First-principles data

GGA-PBEsol predicts that perovskite-phase SrTiO3 with Ba occupying 4 of the Sr sites in 8 formula units (one quasi-random cell, (111) film at 0% biaxial strain, space group Cc, pseudocubic axes a ≤ b ≤ c, single domain at 0 K and fixed strain) (remark: the same calculation in r2SCAN+rVV10 missed its lab check; for one orientation of the dopants; seems to include a switch that may be irreversible; the cell is polar, so this may be a frozen ferroelectric's response; r2SCAN+rVV10 missed a lab check of how strain shifts anatase's soft mode; omits the quantum motion that keeps real SrTiO3 non-polar) has a field-induced polarization perpendicular to the film at 1 MV/cm, for the softer field polarity of 46.36 μC cm⁻² and a stored energy density U (E = 1 MV/cm, out of plane, softer polarity) of 4.06 J/cm³.